Computed values

## (Lu, Ta) co-doped monoclinic ZrO2 (P21/c) with 12.5% Lu and 12.5% Ta on the cation sites, stress-free, one quasi-random Zr24Lu4Ta4O64 cell
DFT (r2SCAN) results
remark: not checked against measurements
shortest edge of the pseudocubic cell: 5.147 Å
middle edge of the pseudocubic cell: 5.224 Å
longest edge of the pseudocubic cell: 5.323 Å

## amorphous Si3N4 with 4.3 NH2 and 4.3 NH per nm², reaction N-H* + SiH3(NSi2H6) → N-SiH2(NSi2H6)* + H2, 1.16 nm² cell
r²SCAN+rVV10 results
remark: this method missed its lab check on barriers; a lower path may exist; an unconfirmed saddle; its edge-sharing tetrahedra may be unusually reactive; one patch of a glass that a learned potential made; the slab has a lower form
activation barrier (from the adsorbed state): 0.95 eV
transition-state energy (relative to the separated reactants): 0.26 eV

## tetragonal P42/nmc Hf0.5Zr0.5O2 with Sb substituting 6.25% of the cation sites and charge-compensating vacancies on 1.56% of the O sites, stress-free, one quasi-random Hf15Zr15Sb2O63 cell
HSE06 on r²SCAN+rVV10 geometries results
remark: not checked against measurements; the tetragonal cell is distorted, and is tetragonal only on average
computed band gap (counting any defect levels): 4.09 eV

## a-InGaZnO4, In atom (bonded to 5 O; 3.42 Å from the defect) at interstitial H (charge -1; as H on metal; nearest metals Zn at 1.7 Å, In at 2.1 Å, Zn at 2.9 Å, Ga at 3.0 Å and In at 3.2 Å)
HSE06 on r²SCAN geometries results
remark: such values missed their lab check, which had only other elements; a learned potential made the glass; usually not the lowest form at this charge; includes a lasting rearrangement of the glass
quadrupole coupling C_Q of ¹¹⁵In: 221 MHz

## thermal ALD of rhodium on Rh(111) with (acetylacetonato)(1,5-cyclooctadiene)rhodium, CH3CH2I and H2 pulsed in that order, doses: 10 Pa for 2 s then 100 Pa for 10 s then 100 Pa for 10 s, with 5 s purges, acac: acetylacetonate, cod: 1,5-cyclooctadiene
a mean-field microkinetic model on optB88-vdW//rev-vdW-DF2 (worse than guessing on published processes) results
remark: this model missed its lab check; the model has no sink for the precursor's carbon, so any that stays limits growth; no growth of Rh, with solid C favoured; that may be false, as this functional puts deposition too far uphill
net Rh growth per cycle (200 °C): 0.00 atoms/nm²

## amorphous InGaZnO_x (In/Ga/Zn molar ratio 1/3/6), Zn atom (bonded to 4 O; 3.47 Å from the defect) at an O vacancy holding one H (charge +1; as H on metal; the missing O was bonded to 1 Ga and 3 Zn; nearest metals Zn at 1.8 Å, Zn at 1.9 Å, Zn at 2.3 Å, Ga at 2.8 Å and Zn at 3.3 Å)
DFT (r2SCAN) results
remark: such values missed their lab check; a learned potential made the glass
quadrupole coupling C_Q of ⁶⁷Zn: 19.4 MHz
field-gradient asymmetry η: 0.89

## tetragonal P42/nmc HfO2 with Sr substituting 3.12% of the cation sites and charge-compensating vacancies on 1.56% of the O sites, clamped to the polar phase's (111) plane at -3% biaxial strain, in its own lowest orientation, one quasi-random Hf31SrO63 cell
DFT (r2SCAN) results
remark: the same calculation in r2SCAN+rVV10 missed its lab check; the tetragonal cell is distorted, and is tetragonal only on average
energy relative to the polar Pca21 film: -0.6 meV per formula unit

## proton dissociation step [Fe(NH2OH)(H2O)5]^3+ <=> [Fe(NH2O)(H2O)5]^2+ + H^+ in water, ligand, in any protonation state: hydroxylamine
LC-ωPBE-D3(BJ)/SMD//B3LYP-D4 with no outer waters and a literature proton hydration energy results
remark: the same calculation in ωB97M-V/SMD missed its lab check; the method's mean absolute error on like measurements is 4.1 log units; a ligand is largely a radical, so the oxidation state is only formal
pKa at 25 °C: -12.5